Crystal, Space group, Case, Theory, Mean distance to the nearest neighbour [Å], Distance between the film's outermost nuclei [Å], Shortest distance between two atoms [Å]
tetragonal AlFeCo2 (110) surface, #123, 4.0 Å film, GGA-PBE, 2.401, 2.450, 2.362